Calculated properties

Task: estimate the TASK result for cubic MnY2S4 (Fd-3m).
Answer: net magnetic moment μ 0.7 Bohr magnetons per atom

Task: estimate the WC result for the (010) surface of La3Zn2Sn2 (Immm) (9.0 Å film).
Answer: density of states within about 0.2 eV of the Fermi energy 1.044 states/eV per atom

Q: What does PET-MAD-S 1.6 (machine-learned potential) give for rhombohedral MoGeO2 (R-3m)?
A: The K0 is 129 GPa.

Task: estimate the r2SCAN result for the neutral aluminum vacancy (V_Al) (next to 4 Sb) in tetragonal ordered AlAs0.2Sb0.8 (I-4) (40-atom cell, chemical potentials of the pure elements) (remark: doubtful).
Answer: formation energy 3.1 eV

Q: What does SevenNet-l3i5 (machine-learned potential) give for trigonal Sn2Ti6O(0001) (P-3m1) (4.7 Å thin film)?
A: The surface formation energy is 1.2 J m⁻².

Task: estimate the HSE06 result for hexagonal V2Nb3N5 (P-6m2).
Answer: density of states within about 0.4 eV of the Fermi energy 0.068 states/eV per atom

Q: What does LDA give for the (100) surface of Sn5As4P (I4/mmm) (8.0 Å film)?
A: The vacuum work function is 5.1 eV.

Task: estimate the r2SCAN+SOC result for the (001) surface of La8Al2Ge (C2/m) (13.4 Å film) (remark: doubtful: it includes the strain energy of another functional's geometry).
Answer: surface formation energy 0.9 J m⁻²

Task: estimate the r2SCAN result for copper replacing rhodium (Cu_Rh) in tetragonal Al5Co4Rh (P4/mmm) (1 of 4 replaced).
Answer: a 2.840 Å, c lattice constant 14.45 Å, ⟨dNN⟩ (dopant site, 14-fold coordination) 2.697 Å and lattice volume change on a per-atom basis -0.180 %

Q: What does r2SCAN+D3(BJ)-ATM give for antimony replacing sulfur (Sb_S) (site 3 of 5) in monoclinic NbHf4S10 (C2/m) (1 of 30 replaced) (remark: doubtful: the cells may differ in a second way, such as a distortion that only some of them made, so their differences needn't come from the stated change)?
A: The density of states within about 0.4 eV of the Fermi energy is 0.147 states/eV per atom.

Q: What does HSE06 give for the (110) surface of MgSc3Ni2 (P4/mmm) (6.7 Å film) (remark: doubtful)?
A: The density of states within about 0.2 eV of the Fermi energy is 0.552 states/eV per atom.

Task: estimate the PBEsol result for trigonal Al3Cu2Co(11-20) (P3m1) (8.2 Å thin film).
Answer: vacuum work function 4.2 eV

Task: estimate the SevenNet-0 (machine-learned potential) result for the neutral selenium vacancy (V_Se) (site 3 of 3) in orthorhombic Zn6SSe5 (Pmm2) (24-atom cell, chemical potentials of the pure elements).
Answer: formation energy 3.6 eV

Task: estimate the PBEsol result for silver replacing ruthenium (Ag_Ru) in tetragonal Al5RuMo2 (P4/mmm) (1 of 4 replaced).
Answer: a 3.803 Å, c lattice constant 8.193 Å, ⟨dNN⟩ (dopant site, 12-fold coordination) 2.764 Å and lattice volume change on a per-atom basis 0.949 %

Q: What does SCAN give for the neutral phosphorus vacancy (V_P) (9-fold site) in trigonal PdMnP (P31m) (27-site supercell)?
A: The density of states within about 0.4 eV of the Fermi energy is 0.520 states/eV per atom, the spin polarization near the Fermi level is -11.19 %, the net spin magnetisation per cell is 28.95 Bohr magnetons and the largest local spin magnetic moment μ_spin is 3.407 Bohr magnetons.

Task: estimate the PBEsol+U result for rhombohedral TaFeMg2O6 (R3) (remark: not the ground state).
Answer: computed width of the largest electronic gap close to EF 2.380 eV and computed ε(lowest unoccupied) − ε(highest occupied) 2.380 eV

Task: estimate the WC result for a neutral Cu interstitial in CsRhSe2 (R3m) (28-atom cell) (remark: doubtful: the moment doesn't fit the electron count, so bands are partly filled on this k-mesh).
Answer: net spin magnetisation per cell 0.553 Bohr magnetons and largest local spin magnetic moment μ_spin 0.063 Bohr magnetons

Q: What does rMS-RPBEl give for tetragonal Co2SrPAs(100) (I4mm) (5.7 Å thin film)?
A: The net magnetic moment μ is 0.2 Bohr magnetons per atom.

Q: What does MVS give for tetragonal IrRuSrSi2(100) (I-4m2) (8.3 Å thin film)?
A: The vacuum work function is 4.0 eV.

Q: What does HSE06 give for rhombohedral Ga4Pd2RhBa (R-3m) (remark: doubtful: it includes the strain energy of another functional's geometry)?
A: The formation energy from the elements is -0.7 eV/atom.

Q: What does PBEsol give for rhombohedral Au6BaGe(11-20) (R-3m) (10.2 Å thin film)?
A: The surface formation energy is 0.9 J m⁻².

Q: What does SG4 give for a film, in (110) orientation, of AlLa2Si (film thickness ~10 Å, plane indexed on the ordered lattice, Y replacing the outermost La atoms)?
A: The vacuum work function is 3.0 eV.

Q: What does r2SCAN give for cubic AlFeMn2 (F-43m) (remark: doubtful: a reported test of magnetic order or of stability may not show what is said of it)?
A: The largest local spin magnetic moment μ_spin is 3.522 Bohr magnetons.

Q: What does HISS give for the (110) surface of Cs2MnBr6 (Fm-3m) (11.2 Å film)?
A: The net magnetic moment μ is 0.3 Bohr magnetons per atom.

Task: estimate the r2SCAN result for tantalum replacing titanium (Ta_Ti) in cubic CuTi3 (Pm-3m) (1 of 24 replaced).
Answer: density of states within about 0.4 eV of the Fermi energy 1.358 states/eV per atom

Q: What does HSE06 give for K4Au2PSb (Amm2)?
A: The V/N is 32 Å3/atom.

Task: estimate the r2SCAN+SOC result for the neutral gallium vacancy (V_Ga) in monoclinic GaIr2 (P2/m) (24-site supercell).
Answer: density of states within about 0.4 eV of the Fermi energy 0.690 states/eV per atom

Task: estimate the PET-OMAD-S (machine-learned potential) result for antimony replacing germanium (Sb_Ge) in tetragonal Au2CaGe2 (I4/mmm) (1 of 10 replaced).
Answer: ΔE_sub 0.2 eV

Task: estimate the SG4 result for tetragonal W5Ta2Ti (I4/mmm).
Answer: density of states within about 0.4 eV of the Fermi energy 0.851 states/eV per atom

Task: estimate the rVV10 result for monoclinic InAt3 (C2/m) (remark: without LO-TO splitting).
Answer: maximum zone-center phonon frequency (no LO-TO splitting) 133 1/cm

Q: What does PBEsol give for cubic SnPdBa(001) (P213) (14.2 Å thin film)?
A: The computed E_gap is 0.0 eV.

Task: estimate the PBEsol result for Rb2MgFeH6 (P-3m1).
Answer: electron effective mass m* 1.56 mₑ